{"compound": "a single Pt adatom on Al(111)", "method": "r2SCAN+rVV10", "dTS(ad–Al), shortest, lowest-barrier hop [Å]": 2.32, "adatom z coordinate at the saddle point of the easiest hop, with the clean surface's topmost atom at z = 0 [Å]": 1.51, "adatom spin moment magnitude (Hirshfeld) at the lowest-barrier hopping saddle point [Bohr magnetons]": 0.00}